We ran DFT-r2SCAN on B3PAsSb in P3m1 (-2.25% biaxial strain in the (0001) plane, other dimensions held) and found that its mean distance to the nearest neighbour is 2.020 Å, its shortest distance from P to its first shell of neighbours is 1.912 Å and its longest distance from P to its first shell of neighbours is 2.038 Å.
We ran DFT-r2SCAN on MgSiO3 post-perovskite in Cmcm (+2% uniaxial strain along [010], other dimensions held) and found that its mean distance to the nearest neighbour is 1.851 Å, its shortest distance from Si to its first shell of neighbours is 1.796 Å and its longest distance from Si to its first shell of neighbours is 1.810 Å.
When Mg3AlGaSe6 in R3m (+3% uniaxial strain along [1-100], other dimensions held) is calculated with r²SCAN+D3(BJ), the mean distance to the nearest neighbour is 2.522 Å, the shortest distance from Al to its first shell of neighbours is 2.623 Å and the longest distance from Al to its first shell of neighbours is 2.759 Å.
We ran DFT-r2SCAN on Hf3ZrAl2 in P-3m1 (on the lattice of Hf3NbAl2) and found that its mean distance to the nearest neighbour is 2.803 Å and its mean distance from the Zr site to its 14 nearest neighbours is 3.086 Å.
We ran DFT-PBEsol on AuPd in P-6m2 and found that its mean distance to the nearest neighbour is 2.802 Å, its lattice constant a is 2.802 Å, its lattice constant c is 4.647 Å and its mean distance from the Au site to its 12 nearest neighbours is 2.817 Å.
When BiIn3Se6 in Pm (on the lattice of BiSb3Se6) is calculated with r²SCAN+D3(BJ), the mean distance to the nearest neighbour is 2.691 Å and the mean distance from the In site to its 6 nearest neighbours is 2.866 Å.
When Lu2GeMoO8 in I-4 (on the lattice of La2GeMoO8) is calculated with DFT-HSE06, the mean distance to the nearest neighbour is 1.907 Å and the mean distance from the Lu site to its 8 nearest neighbours is 2.484 Å.
When Gd3GaO in Pm-3m (-3.6% uniaxial strain along [001], other dimensions held) is calculated with DFT-PBEsol (remark: not the ground state), the mean distance to the nearest neighbour is 2.498 Å, the shortest distance from Gd to its first shell of neighbours is 2.265 Å and the longest distance from Gd to its first shell of neighbours is 2.349 Å.
When RbAsS2 in Cc (+2% biaxial strain in the (010) plane, other dimensions held) is calculated with DFT-r2SCAN, the mean distance to the nearest neighbour is 2.482 Å, the shortest distance from Rb to its first shell of neighbours is 3.278 Å and the longest distance from Rb to its first shell of neighbours is 3.728 Å.
We ran DFT-r2SCAN on ScInN2 in R3m (+1.5% uniaxial strain along [0001], other dimensions held) and found that its mean distance to the nearest neighbour is 2.130 Å, its shortest distance from Sc to its first shell of neighbours is 2.110 Å and its longest distance from Sc to its first shell of neighbours is 2.126 Å.
We ran DFT-r2SCAN on In4AlAs2Bi3 in Imm2 (on the lattice of In4AlAs2Sb3) and found that its mean distance to the nearest neighbour is 2.698 Å and its mean distance from the Bi site to its 4 nearest neighbours is 2.806 Å.
When Ta2WMoC4 in Pmm2 (on the lattice of Ta2WMoN4) is calculated with DFT-r2SCAN, the mean distance to the nearest neighbour is 2.195 Å and the mean distance from the C site to its 6 nearest neighbours is 2.205 Å.
We ran r²SCAN+D3(BJ) on SiP in C2/m (+3% uniaxial strain along [010], other dimensions held) and found that its mean distance to the nearest neighbour is 2.268 Å, its shortest distance from P to its first shell of neighbours is 2.256 Å and its longest distance from P to its first shell of neighbours is 2.299 Å.
When Rh2Al2Sn in P-3m1 (on the lattice of Rh2In2Sn) is calculated with DFT-r2SCAN, the mean distance to the nearest neighbour is 2.634 Å and the mean distance from the Al site to its 11 nearest neighbours is 2.975 Å.
When Hf2Ti2C3 in I4/mmm (on the lattice of Hf2Mo2C3) is calculated with DFT-r2SCAN, the mean distance to the nearest neighbour is 2.132 Å and the mean distance from the Ti site to its 4 nearest neighbours is 2.205 Å.
We ran DFT-PBEsol on ReCu4In in F-43m (on the lattice of MnCu4In) and found that its mean distance to the nearest neighbour is 2.554 Å and its mean distance from the Re site to its 16 nearest neighbours is 2.872 Å.